Computed values

At the rev-vdW-DF2 level, atomic C adsorbed on Ru/Si-terminated CsCl-type RuSi(110) shows a net charge of the adsorbed species by Bader analysis of -1.91 e, a ΔΦ_ads at an area of 0.97 nm² per adsorbate of -0.03 eV and a maximum harmonic vibrational wavenumber of the adsorbate of 859 cm⁻¹. According to HSE06 on r2SCAN geometries, an O atom (bonded to 3 In and 1 Zn; 2.64 Å from the defect) at interstitial H (charge -1; as H on metal; nearest metals In at 1.8 Å, Ga at 2.4 Å, In at 2.6 Å, In at 3.2 Å and Zn at 3.4 Å) in amorphous InGaZnO_x (In/Ga/Zn molar ratio 2/1/1) (remark: such values missed their lab check; a learned potential made the glass; usually not the lowest form at this charge; includes a lasting rearrangement of the glass) has a ¹⁷O quadrupolar coupling constant C_Q of -2.31 MHz. At the r2SCAN level, vacant O site in a stack of non-crystalline ZrO₂ between Pt(111) contacts (in a-ZrO₂, 9.6 Å from the outermost atomic plane of the electrode at interface 1, coordinated by 4 Zr, 9.9×10¹³ cm⁻²) (remark: one site in one model) shows a defect charge state with EF aligned to the electrode Fermi level of 2 e, a Bader electrons gained by the electrode from the defect of 0.77 and a shortest distance between Zr atoms across the vacancy of 3.65 Å. At the r2SCAN+rVV10 level, the reaction O-H* + RuO4 → O-RuO3(OH)* on a-WO₃ with 4.1 OH/nm² (W native oxide model) (A = 1.46 nm² per cell) (remark: one patch of a glass that a learned potential made) shows a dTS(H–O) of the bond formed in the reaction of 1.09 Å, a dTS(Ru–O) of the bond formed in the reaction of 2.43 Å, a dTS(O–H) of the bond cleaved in the reaction of 1.38 Å and a lower bound on the magnitude of the imaginary vibrational frequency at the transition state of 573 cm⁻¹. According to CCSD(T)//PBE0-D3(BJ), the gas-phase reaction Y(NEtMe)3 → Y(NEtMe)2 + NEtMe (remark: not checked against measurements) has a BDE at 298 K of 352.8 kJ/mol. According to PBEsol, the RP-type layered perovskite Ca₂ZrO₄ (stress-free, space group Pbca, the ideal Ruddlesden-Popper cell's axes a ≤ b, single domain at 0 K and fixed strain) has a static dielectric constant ε0 in the a direction of 24.7, a static dielectric constant along b of 24.7 and a zero-frequency relative permittivity for E ∥ c of 15.7. At the LAK on r2SCAN geometries level, Si (Fd-3m) with In on 1.56% of the Si sites (7.7×10²⁰ cm⁻³) (periodic array of neutral dopants, at the undoped r2SCAN lattice, no spin-orbit coupling) (remark: not checked against measurements) shows a doping-induced shift of the lowest VBM-derived level of -0.613 eV, a spectral weight of the lowest sublevel of the split valence band edge of 18 %, a ΔE on doping of the 2nd-lowest split VBM level of 0.222 eV and a VBM spectral weight (second split component from the bottom) of 81 %. At the ωB97M-V//r2SCAN+rVV10 level, the reaction O-HfCl3* + H2Se → O-HfCl2(SeH)* + HCl (co-reactant's ligand exchange; following O-H* + HfCl4 → O-HfCl3* + HCl; the grafted Hf is bonded to one O and one OH of the surface) on α-cristobalite SiO₂(101) with 4.9 Q3 silanols (single Si-OH) per nm² (A = 1.63 nm² per surface cell) (remark: not checked against measurements) shows a binding energy before reaction (negative if bound) of -0.49 eV, a reaction energy ΔE, separated reactants → separated products of 0.62 eV, a best-site reaction energy including product desorption, from separated reactants to separated products (best of the sites found) of 0.55 eV, an energy of reaction from isolated reactants to adsorbed products, before any product desorbs of 0.34 eV and an E_des of the gaseous product of 0.27 eV.